Computed values

Crystal, Symmetry, Case, Method, Result
GaAlN2, "P3m1, no. 156", "biaxial ε_∥ = +1%, (10-10) plane", DFT (PBEsol), computed VBM–CBM gap 2.42 eV
YScInN3, "Cm, no. 8", -, DFT (PBEsol), mean atomic volume 12.7 A^3/atom
YSc2InP4, "I4/mmm, no. 139", -, DFT (PBEsol), D(E) averaged from about 0.2 eV below to about 0.2 eV above E_F 0.147 states/eV per atom; polycrystalline shear modulus in the Voigt-Reuss-Hill approximation 50.42 GPa; Young's modulus (Voigt–Reuss–Hill average) 128.3 GPa; C11 200.2 GPa; C12 37.88 GPa; C13 46.90 GPa
Co2Cu3, "R-3m, no. 166", "biaxial ε_∥ = -1.5%, (0001) plane", MACE-MPA-0 (machine-learned potential), total energy per atom referenced to zero strain 6.461 meV/atom; mean in-plane normal stress in the tension-positive convention -6.252 GPa